crystal	symmetry	case	method	remark	result
NH3 adsorbed on Mo(110) precovered with 8.0 O per nm²	-	1.12 nm² cell	rev-vdW-DF2	-	shortest bond from adsorbate N to surface Mo 2.29 Å; longest N-H bond length within the adsorbate 1.03 Å
CH₂CO(a) → CHCO(a) + H(a) on the Ru(101̄5) facet	-	-	RPBE//rev-vdW-DF2	not checked against measurements	reaction energy (each species adsorbed separately) -0.36 eV
free pair of neutral sodium and argon atoms	-	lowest electronic state identified	scalar-relativistic r2SCAN	-	highest occupied orbital energy (0.4 Å apart) -5.61 eV; highest occupied orbital energy (0.45 Å apart) -4.98 eV; highest occupied orbital energy (0.5 Å apart) -3.33 eV; highest occupied orbital energy (0.6 Å apart) -3.73 eV; highest occupied orbital energy (0.7 Å apart) -3.32 eV; highest occupied orbital energy (0.8 Å apart) -2.98 eV
CdI2-type HfS₂	-	germanium at the hafnium position (GeHf)	DD-RSH-CAM	a charge may not be stable	highest stable charge 2 e
polar orthorhombic (Pca21) HfO2 with Gd on 6.25% of the cation sites, Si on 3.12% of the cation sites and compensating vacancies on 1.56% of the O sites	-	stress-free, one quasi-random Hf29Gd2SiO63 cell	r2SCAN+rVV10	-	density 10.103 g/cm³; effective polar phonon frequency 296 cm-1
low-density a-InGaZnO₄ model with ρ = 4.75 g·cm⁻³	-	metal atom (of those within 4 Å) whose 1s level changes most at interstitial H (charge +1)	LAK ΔSCF on r2SCAN geometries	not checked against measurements; a learned potential made the glass; some sites include a lasting rearrangement of the glass	scatter (1σ) of the core-level Ga 2p binding-energy shift (over 10 sites where that is Ga) 0.43 eV; scatter (1σ) of the core-level In 3d binding-energy shift (over 11 sites where that is In) 0.23 eV
Ge:N (Fd-3m, [N] = 2.0×10²⁰ cm⁻³, 0.463% of Ge sites)	-	neutral dopants in a periodic supercell, undoped r2SCAN lattice parameters, without SOC, CBM taken at L	LAK on r2SCAN geometries	not checked against measurements; one dopant per cell can't show mixed charge states	number of free carriers per dopant in the host's bands 0.00
an isolated pair of neutral Nb and Tl atoms	-	lowest electronic state found, spin-unrestricted	scalar-relativistic r2SCAN	-	net number of unpaired spins (2 Å apart) 6; net number of unpaired spins (2.2 Å apart) 6; net number of unpaired spins (2.4 Å apart) 6; net number of unpaired spins (2.6 Å apart) 6
amorphous In-Ga-Zn-O (In:Ga:Zn = 1:3:2)	-	O atom (bonded to 2 Ga and 1 Zn at 1.81 to 2.07 Å) (the lower in coupling of 2 such), melt-quench model no. 7, without defects	r2SCAN with semicore states	such values missed their lab check; a learned potential made the glass	quadrupole coupling C_Q of ¹⁷O 3.95 MHz
Bi-doped 4H-SiC (P6₃mc, 3.0×10²¹ cm⁻³, 6.25% of C sites substituted)	-	neutral dopants periodically arranged on hexagonal sites (4 Si neighbors, symmetry 3m), undoped lattice constants from r2SCAN, SOC omitted	HSE06 on r2SCAN geometries	not checked against measurements; another form is close in energy, and other methods may prefer it; the valence band edge is ill-defined	calculated mean energy of the second-lowest minority-spin Bi p level in the gap (above the valence band edge) 2.17 eV; calculated bottom of the second-lowest minority-spin Bi p level in the gap (above the valence band edge) 2.15 eV; calculated top of the second-lowest minority-spin Bi p level in the gap (above the valence band edge) 2.21 eV; filling of the second-lowest minority-spin Bi p level in the gap 31 %; share on Bi of the second-lowest minority-spin Bi p level in the gap 42 %
a-Si₃N₄ slab terminated by NH₂ (4.3 nm⁻²) and NH (4.3 nm⁻²)	-	reaction [C5H7O2]* + TiCl4 → Cl* + [C5H7O2]TiCl3 at a full inhibitor layer of acetylacetone (enol) (bound by Hacac + NH2* → C5H7O2* + NH3; 3.4 per nm²), less one molecule per cell,, A = 1.16 nm², P = 10 Pa	transition-state theory on ωB97M-V//r2SCAN+rVV10	not checked against measurements; its edge-sharing tetrahedra may be unusually reactive; one patch of a glass that a learned potential made; the slab has a lower form; with estimated vibrations	log10 of the net rate per site in s⁻¹, ignoring competing reactions (150 °C) -20.3; log10 of the net rate per site in s⁻¹, ignoring competing reactions (250 °C) -16.7; log10 of the net rate per site in s⁻¹, ignoring competing reactions (350 °C) -14.2
ZrO₂:Ba (Pca2₁, 3.12% cation-site substitution, 1.56% of O sites vacant for charge balance)	-	epitaxially strained to the (001) plane of the polar phase at 0% biaxial strain, in its own lowest-energy orientation, single Zr₃₁BaO₆₃ SQS	HSE06 on r2SCAN+rVV10 geometries	not checked against measurements	energy relative to the polar Pca21 film 0.0 meV per formula unit
free pair of neutral silicon and antimony atoms	-	lowest potential curve found, separated-atom asymptote set to zero	scalar-relativistic PBE0	not checked against measurements; the basis may hold a barely bound electron too tightly	interaction energy (0.4 Å apart) 2493.1 eV
diamond cubic Si	Fd3̄m	substitutional nickel atom (NiSi), charge +1, spin 1/2, about C3v symmetry, nucleus: Ni with 4 Si at 2.28 to 2.29 Å, part of the defect and with the most spin	DD-PBE0 on HSE06 geometries	transition-metal guests' couplings missed their lab check; sensitive to the k-mesh; much of the isotropic part may be the PAW potential's error; rough, as it's sensitive to the k-mesh; the orbital term is left out, and may be large	isotropic ⁶¹Ni hyperfine coupling a 4.98 MHz
B20 CoSi	P213	vanadium (V, which isn't a vacancy) on Co's site	RPBE	not checked against measurements	lowest principal value of the elastic dipole (positive if it expands the crystal) 8.0 eV; middle principal value of the elastic dipole (positive if it expands the crystal) 8.0 eV; highest principal value of the elastic dipole (positive if it expands the crystal) 10.4 eV
aqueous oxidation of the Si-H bond of Si(OSiH3)3-H (a cluster model of silicon's native oxide) by H2O2	-	3 additional explicit water molecules, 1 M etchant, stepwise oxidation	ωB97M-V/SMD//B3LYP-D4	this method missed its lab check; in ωB97M-V/SMD it lies below a neighboring minimum, so is no barrier from that side	Gibbs energy of the first transition state relative to the separated reactants (Si-O forms and 2 H transfers, 25 °C) 81.5 kJ/mol
gaseous HfCl3(OEt)⁻	-	doublet, anion of: trichloro(ethoxo)hafnium	ωB97X-D3(BJ)	-	shortest Hf-Cl distance (center to ligand) 2.447 Å; longest Hf-Cl distance (center to ligand) 2.453 Å; Hf-O distance 1.941 Å; smallest Cl-Hf-Cl angle 93 degrees; largest Cl-Hf-Cl angle 147 degrees; smallest Cl-Hf-O angle 95 degrees
amorphous In-Ga-Zn-O (In:Ga:Zn = 2:1:1)	-	Ga atom (bonded to 4 O; 3.63 Å from the defect) at an O vacancy holding two H (charge 0; as two H on metals; the missing O was bonded to 3 In and 1 Zn; nearest metals In at 2.0 Å, In at 2.2 Å, In at 2.3 Å, Zn at 3.1 Å and Ga at 3.6 Å)	DFT-r2SCAN	such values missed their lab check; a learned potential made the glass	quadrupole coupling C_Q of ⁷¹Ga 18.3 MHz; field-gradient asymmetry η 0.17
Si etch reaction in which HF(aq) and H₃O⁺(aq) cleave the Si-Si bond of the model cluster Si(OH)₃-SiH₃	-	explicit solvation by 3 extra waters, 1 molar etchant in preassociated form, associative channel, distinct from the lowest channel identified	LC-ωPBE-D3(BJ)/SMD//B3LYP-D4	this method missed its lab check	Gibbs energy barrier at 25 °C (largest rise from the reactants or any minimum reached first) 123.8 kJ/mol
Si(OEt)4 adsorbed on bare cubic TaN(100), distorted	-	molecular adsorbate, areal density 0.65 nm⁻²	r2SCAN+rVV10	this method missed its lab check; the thin slab distorts; the surface is metastable, as it has a lower form	adsorption energy (negative if bound) -3.42 eV
the gas-phase dissociative electron attachment e⁻ + Ti(SiH3)(OMe)3 → Ti(OMe)3 + SiH3⁻	-	-	ωB97M-V//ωB97X-D3(BJ)	not checked against measurements	thermochemical threshold energy at 0 K 0.52 eV
gaseous VS2	-	name: vanadium disulfide	ωB97X-D3(BJ)	-	V-S distance (center to ligand) 2.008 Å; S-V-S angle 114 degrees
F interstitial in amorphous In-Zn-O (In:Zn = 1:3)	-	site occupied as fluoride at defect charge -1, F shared by two Zn cations 2.06 and 2.10 Å away, electron chemical potential at the CBM, ½F₂ reference state	DFT-HSE06	a learned potential made the glass; not checked against measurements; one site in one model	formation energy (charge -1) -2.47 eV
the reaction SiH2F2* → SiHF2* + H* on Si-terminated C49-TiSi2(021) (axes a < c < b)	-	-	r2SCAN+rVV10//rev-vdW-DF2	the same calculation in rev-vdW-DF2 missed its lab check	activation barrier from the adsorbed reactant 0.08 eV; energy of the transition state relative to the gas-phase reactant -0.18 eV
gaseous TiHCl2	-	name: dichlorohydridotitanium	r2SCAN-D4//ωB97X-D3(BJ)	not checked against measurements; a ground state's spin is unsure	adiabatic ionization energy 8.43 eV
an isolated pair of neutral Zn and Ga atoms	-	lowest electronic state found, spin-unrestricted	scalar-relativistic r2SCAN	-	expectation value of S² (0.25 Å apart) 0.75; expectation value of S² (0.3 Å apart) 0.75; expectation value of S² (0.35 Å apart) 3.75; expectation value of S² (0.4 Å apart) 3.75; expectation value of S² (0.45 Å apart) 0.75; expectation value of S² (0.5 Å apart) 3.75
formation of C2* and adsorbed atomic carbon from CCC* on Ru/Si-terminated RuSi(110) (structure type CsCl)	-	-	r2SCAN+rVV10//rev-vdW-DF2	not checked against measurements	reaction energy (each species adsorbed separately) 0.31 eV
oxygen vacancy near the a-Al₂O₃/a-InGaZn₄O₇ interface	-	6.4 Å into the amorphous InGaZn4O7 from interface 1, total charge 0, reaction: the O vacancy + H2 → 2 H on its cations	RPBE	one path at one site in one model; not checked against measurements	energy of the initial state relative to the neutral site alone and H2 in the gas 0.78 eV; energy of the transition state relative to the neutral site alone and H2 in the gas 1.69 eV; energy of the final state relative to the neutral site alone and H2 in the gas 0.64 eV
tetragonal BaTiO3	P4mm	P on Ti's site	DFT-r2SCAN	the perfect host is probably unstable at 0 K	Bader charge of the P atom (defect charge +1) 3.85 e
zinc-blende Si₀.₅Ge₀.₅	F4̄3m	interstitial palladium diffusion, an ordered alloy, path: the lowest for long-range travel, charge 0	DFT-HSE06	not checked against measurements	migration barrier 0.30 eV; migration volume (positive if pressure raises the barrier) -0.5 Å³; slope of the migration barrier with tensile biaxial strain in the (001) plane (minimum over orientations) 3 meV/%; slope of the migration barrier with tensile biaxial strain in the (001) plane (maximum over orientations) 5 meV/%; slope of the migration barrier with tensile strain under uniaxial stress along [110] (minimum over orientations) -11 meV/%; slope of the migration barrier with tensile strain under uniaxial stress along [110] (maximum over orientations) 16 meV/%
tetragonal WSi₂	I4/mmm	nickel diffusion via vacancies, substitutional on the W site, paired with V_W	RPBE on r2SCAN geometries	not checked against measurements; may not be converged with the cell's size	solute-vacancy binding energy (positive if they attract) 0.28 eV
CH₃Cl on the silicon-terminated PtSi(011) surface, Miller index referred to axes b < a < c	-	-	r2SCAN+rVV10//rev-vdW-DF2	the same calculation in rev-vdW-DF2 missed its lab check	adsorption energy (negative if bound) -0.43 eV; formation energy (against CH4(g), HCl(g) and H2(g)) 0.52 eV